Computed values

At the r2SCAN meta-GGA level, ScZnZr6 (space group Amm2, orthorhombic) shows a bandwidth of hyperbolic dispersion of 0.00 eV and an average interband ε₂ between 800 and 2500 nm of 55.
At the HSE06 hybrid DFT level, BaSn2Te4 (space group I422, tetragonal) shows a calculated energy band gap of 0.00 eV.
According to r2SCAN meta-GGA, GaLiO6Si2 (space group C2/c, monoclinic) has a ΔE(VB1–VB2) of 0.07 eV.
According to r2SCAN meta-GGA, Cu2S2Sn (space group Pm, monoclinic) has a G-modulus of 13.0 GPa, a Young's modulus of 35.4 GPa, a ν of 0.36, a D_calc of 5.17 g cm⁻³, a bulk modulus of elasticity of 35.7 GPa and a universal anisotropy factor AU of 1.8.
At the HSE06 hybrid DFT level, C4H6DyFO6 (space group C2/m) (remark: 4f levels left out) shows a calculated smallest direct band-gap energy Eg,dir of 6.72 eV.
According to r2SCAN+rVV10, Ag5CdCl12 (space group P-1, triclinic) has an energy above hull (E_hull) of 16 meV atom⁻¹, a cohesive energy Ec of 2.53 eV/atom and a D_calc of 4.12 g cm⁻³.
At the r2SCAN+U level, CoO6SbSr2 (space group P21/c, monoclinic) shows a mean Bader charge on strontium atoms of 1.63 e, a mean Bader charge on cobalt atoms of 1.79 e, a mean Bader charge on antimony atoms of 3.04 e and a mean Bader charge on oxygen atoms of -1.35 e.
According to r2SCAN meta-GGA, Ga2InPt9 (space group P4/mmm, tetragonal) has a ρλ figure of merit along the worst transport axis of 19.8 ×10⁻¹⁶ Ω m².
At the r2SCAN meta-GGA level, VCrRuSi (space group F-43m) shows a logarithmic volume derivative of the magnetic moment of 2.87 and a bulk modulus of elasticity of 231 GPa.
At the r2SCAN meta-GGA level, CuMg2Pt5 (space group I4/mmm, tetragonal) shows an avg. Bader vol. (Mg) of 4.9 Å^3, an avg. Bader vol. (Pt) of 19.3 Å^3 and an avg. Bader vol. (Cu) of 12.3 Å^3.
According to r2SCAN+U, Cs2O8P2U (space group P-3m1, trigonal) has a ΔHf of -2.85 eV/atom.
At the r2SCAN meta-GGA level, HfSi4Ti3 (space group Pm, monoclinic) shows a reflectivity at 450 nm of 45 %, a reflectivity at 550 nm of 48 %, a reflectivity at 633 nm of 50 % and a reflectivity at 650 nm of 51 %.